Computed values

| compound | symmetry | system | functional | result |
|---|---|---|---|---|
| γ-CoV2O6(110) surface | No. 2 | - | r²SCAN+U | γ_surf 0.55 J/m^2 |
| B2 TiRe(221) surface | - | - | r²SCAN | γ_surf 3.14 J/m^2 |
| ZrVSi | P4/nmm | (111) surface | the study of adsorption in HSE06+D4 (starting from r²SCAN's structures) | E_ads(O) from HSE06+D4 -2.717 eV |
| molybdenum silicide Mo2Si | No. 140 | (112) slab | r²SCAN | work function 4.16 eV |